silicon monophosphide (SiP) (R-3m), (0001)-plane biaxial strain: -1% by r²SCAN+D3(BJ) → perpendicular strain ε⊥ along the (0001) normal 0.475 %
indium(II) telluride (InTe) (R3m), (0001)-plane biaxial strain: -1.5% by r²SCAN+D3(BJ) → perpendicular strain ε⊥ along the (0001) normal 1.105 %